Calculated properties

## Ag2ZnSiO4 (space group I-4), (100) surface, 7.4 Å film
r2SCAN meta-GGA results
electron affinity: 5.38 eV

## monoclinic Ba2Al (space group C2/m, no. 12)
DFT-LDA results
remark: doubtful: it includes the strain energy of another functional's geometry
formation enthalpy: -0.05 eV/atom

## tetragonal cadmium(II) sulfide (CdS) (space group P4_2/mnm, no. 136), (001) slab, t_film = 10.4 Å
r2SCAN meta-GGA results
surface formation energy: 0.51 J m-2

## (10-10) hexagonal LaRhSn surface (space group P-62m, no. 189), t_film = 6.4 Å
r2SCAN meta-GGA results
surface formation energy: 1.10 J m-2

## monoclinic Pb3CdSnTe5 (space group Cm, no. 8)
HISS results
computed direct band gap: 1.072 eV
directionally averaged hole effective mass (harmonic mean): 0.176 m_0

## rhombohedral Sr2CuO2At (space group R-3m, no. 166), Ni atom occupying a Cu lattice site, 1 out of 4
r2SCAN meta-GGA results
unit cell dimension a: 4.138 angstrom
c: 29.90 angstrom
mean dopant-site bond length (CN = 2): 1.761 angstrom
volumetric strain based on volume per atom: -0.055 %

## In3Ga2PAs4 (space group Cm), (010) surface, 4.2 Å film
HSE06 hybrid DFT results
computed energy band gap: 2.27 eV

## Ta4FeCo (space group I422)
EAM (force field) results
bulk modulus K: 156 GPa